Simulation summary

Formula & Space group & System & Functional & Remark & Result \\
\hline
NpSeO5 & - & Sc on the Np site in a sheet, 1/4 substitution & LDA+U & - & net spin magnetization integrated over the cell 0.000 μB; highest spin magnetic moment among all atomic sites 0.000 μB \\
ScRu3Sn2 & P-3m1, no. 164 & - & PBEsol+DMFT & - & largest persistent d-electron local moment in the paramagnet 0.045 μB; maximum instantaneous local moment of a d shell 1.431 μB; quasiparticle mass enhancement 1.136 \\
La2CoSiGe & Cm & - & PET-OMat-S (machine-learned potential) & - & average volume per atom 23 Å3/atom \\
AuCuSi(110) & F-43m, no. 216 & t_film = 6.1 Å & vdW-DF3-opt1 & - & specific surface energy 1.1 J/m² \\
SrAg2Bi2(100) & P4/nmm, no. 129 & t_film = 7.1 Å & r2SCAN & - & DOS within ~0.2 eV of EF 0.432 states/eV per atom \\
Ti6CN & P-31c, no. 163 & - & HSE06 & - & DOS within ~0.4 eV of EF 0.548 states/eV per atom \\
ordered BeSnP1.5As0.5 & C2, no. 5 & Pb on the Sn site, 1/12 substitution & PBEsol & - & substitution energy 0.8 eV \\
CeY3Rh4P4 & C2, no. 5 & - & PBEsol & - & DOS within ~0.4 eV of EF 0.925 states/eV per atom; alloy formation enthalpy from the I41md parent compounds YRhP and CeRhP 0.364 meV atom⁻¹ \\
Mg5Rh4Pd(110) & P4/mmm, no. 123 & t_film = 8.8 Å & HSE06 & - & calculated band gap 0.0 eV \\
SrCoAsO6 & P312, no. 149 & - & PBEsol & without LO-TO splitting & maximum zone-center phonon frequency (no LO-TO splitting) 696 cm^-1 \\
ordered In0.375Ga0.625P0.25As0.75 & P1, no. 1 & Pb on the Ga site (site 1 of 5), 1/10 substitution & HSE06 & doubtful: it includes the strain energy of another functional's geometry & substitution energy 1.8 eV \\
WMoS3Se & Pmc21 & sheet, 1 layer & r2SCAN+D3(BJ) & - & enthalpy of formation -0.9 eV/atom \\
Y3Pt2AuZn3 & P31m, no. 157 & Mn on the Pt site, 1/6 substitution & r2SCAN & - & lattice parameter along the a axis 7.317 angstrom; lattice parameter c 3.866 angstrom; mean distance between the dopant and its 9 nearest neighbours 2.907 angstrom; per-atom volume change ΔV/V0 0.684 % \\
ordered MgTe0.5Se0.5 & P4/mmm, no. 123 & - & LDA & - & strong-absorption onset (α = 10 μm⁻¹) 2.781 eV; reflectivity at 589 nm 29.20 %; real part of the complex refractive index at 589 nm 3.351; extinction coefficient k at 589 nm 0.031; real part of the complex refractive index at 193 nm 1.723; extinction coefficient k at 193 nm 2.724 \\
CsCl-type TmAu & - & - & HISS & - & total magnetic moment per atom 0.8 μB per atom \\
MoN & P6_3/mmc, no. 194 & neutral Mo-site vacancy (site 2 of 2), supercell size: 32 atoms & r2SCAN & - & DOS within ~0.4 eV of EF 0.383 states/eV per atom \\
Co5Pd & P4/mmm, no. 123 & - & MEAM (force field) & - & compression modulus 216 GPa \\
Hf4Zr10Ta2ON15 & P1, no. 1 & - & r2SCAN & - & lattice parameter along the a axis 6.287 angstrom; unit cell dimension b 6.317 angstrom; lattice parameter c 9.972 angstrom \\
Mg2Rh3Si(010) & Cmmm, no. 65 & t_film = 6.3 Å & HSE06 & - & calculated band gap 0.0 eV \\
double perovskite Ca2CoTeO6(010) & - & t_film = 8.4 Å & PBEsol & - & electron affinity 4.8 eV \\
Zr5MoRh4 & P4/mmm & (110) surface, 4.7 Å film & PBEsol & doubtful & DOS within ~0.2 eV of EF 0.933 states/eV per atom \\
elpasolite-type Rb2NaAlF6 & - & As on the Al site, 1/4 substitution & r2SCAN & - & substitution energy 7.8 eV \\
HfSc2Ru2Ga & I4/mmm & - & r2SCAN+SOC & - & average volume per atom 17 Å3/atom \\
CaRuGa2 & R-3m & (11-20) surface, 4.2 Å film & PBEsol & - & specific surface energy 1.1 J/m² \\